First-principles data

rev-vdW-DF2 gives Si3H8 adsorbed on silicon-terminated TaSi2(10-12) after deposition of 11.8 at./nm² of silicon (supercell area of 1.53 nm²) a Si-H bond length within the adsorbate of 1.50 Å and a longest Si-Si bond length within the adsorbate of 2.36 Å.
rev-vdW-DF2 predicts that SiH4 adsorbed on silicon-terminated NiSi2(111) after deposition of 15.6 at./nm² of silicon (supercell area of 1.15 nm²) has a Si-H bond length within the adsorbate of 1.49 Å.